r2SCAN predicts that AlTiTaN4 (P4122) has a volume per atom of 10.9 Å3/atom.
r2SCAN+rVV10 predicts that wurtzite BeSe has a net magnetization of 0.00 μB per atom.
r2SCAN predicts that orthorhombic LuIrO4 (#62) has a heat of formation of -2.04 eV atom⁻¹.
PBEsol predicts that orthorhombic CaLaCo2Ru2 (#44) has a net magnetization of 0.00 μB per atom.
r2SCAN+U gives LaMnF6 (P42/m) a net magnetization of 0.00 μB per atom.
r2SCAN gives tetragonal Ba2Mn2Ni4BeSiAs4 (#139) a net magnetization of 0.00 μB per atom.
HSE06 predicts that Na21CaZr12O35(NO2) (Cm) has a heat of formation of -2.60 eV atom⁻¹.
PBEsol+DMFT at 600 K with a fixed double counting, paramagnetic predicts that cubic Co7Pt (#225) (double counting: fixed, bands: pbesol, kelvin: 600) has a gap in the paramagnetic DMFT spectral function of 0.0 eV, a DMFT mass enhancement 1/Z of 2.38, a Sommerfeld coefficient γ per formula unit from DMFT of 123.0 mJ/(mol K²), a maximum persistent local moment μ_loc (one Cartesian component, paramagnetic DMFT) of 0.97 Bohr magnetons and a largest instantaneous local magnetic moment along one axis from DMFT of 1.70 Bohr magnetons.
HSE06 gives monoclinic CuHgO2 (#12) a largest atomic magnetic moment of 0.72 Bohr magnetons, a μ0M of 0.00 T and a lowest energy among non-FM spin configurations, referenced to FM of -19 meV per magnetic atom.
LDA predicts that orthorhombic NiVTe2 (#53) has a density of 7.59 g/cm3 and a density of states at the Fermi level of 0.67 per eV per atom.
r2SCAN gives Zn6TcO8 (Fm-3m) a largest atomic magnetic moment of 1.75 Bohr magnetons, a μ0M of 0.00 T and a lowest energy among non-FM spin configurations, referenced to FM of -9 meV per magnetic atom.
r2SCAN+rVV10 gives Ti4Te5 (P21/m) a volume per atom of 24.1 Å3/atom.